Simulation summary

Calculations on an isolated pair of neutral Cl and Ir atoms (lowest electronic state found, head-on collision, by centre-of-mass energy) with scalar-relativistic ωB97M-V (remark: not checked against measurements) yield a r_min at 300 eV of 0.833 Å, a r_min at 1000 eV of 0.599 Å and a r_min at 3000 eV of 0.423 Å.
With scalar-relativistic CCSD(T), we obtain for an isolated neutral Ar–Nb atom pair (lowest electronic state found, head-on collision, by centre-of-mass energy) (remark: not checked against measurements) a r_min at 1 eV of 2.181 Å, a r_min at 3 eV of 1.953 Å, a r_min at 10 eV of 1.665 Å, a r_min at 30 eV of 1.374 Å, a r_min at 100 eV of 1.063 Å and a r_min at 300 eV of 0.809 Å.
Calculations on an isolated neutral Ti–As atom pair (lowest electronic state found, head-on collision, by centre-of-mass energy) with scalar-relativistic ωB97M-V (remark: not checked against measurements) yield a r_min at 1000 eV of 0.535 Å and a r_min at 3000 eV of 0.3735 Å.
With scalar-relativistic PBE0, we obtain for an isolated pair of neutral C and Ba atoms (lowest electronic state found, head-on collision, by centre-of-mass energy) (remark: not checked against measurements) a r_min at 1000 eV of 0.4398 Å and a r_min at 3000 eV of 0.2794 Å.
With scalar-relativistic LDA, we obtain for an isolated pair of neutral Al and Kr atoms (lowest electronic state found, head-on collision, by centre-of-mass energy) (remark: not checked against measurements) a r_min at 1000 eV of 0.4949 Å and a r_min at 3000 eV of 0.3233 Å.
With scalar-relativistic CCSD(T), we obtain for an isolated neutral Sc–Ru atom pair (lowest electronic state found, head-on collision, by centre-of-mass energy) (remark: not checked against measurements; less sure, as one determinant describes the pair poorly) a r_min at 1 eV of 1.539 Å and a r_min at 3 eV of 1.490 Å.
Calculations on a neutral N atom interacting with a second neutral N atom in vacuum (lowest electronic state found, head-on collision, by centre-of-mass energy) with scalar-relativistic r2SCAN (remark: not checked against measurements) yield a r_min at 1000 eV of 0.2187 Å and a r_min at 3000 eV of 0.1189 Å.
Calculations on an isolated neutral As–Sr atom pair (lowest electronic state found, head-on collision, by centre-of-mass energy) with scalar-relativistic Hartree-Fock (remark: not checked against measurements) yield a r_min at 3 eV of 2.157 Å, a r_min at 10 eV of 1.777 Å, a r_min at 30 eV of 1.449 Å, a r_min at 100 eV of 1.128 Å, a r_min at 300 eV of 0.853 Å and a r_min at 1000 eV of 0.618 Å.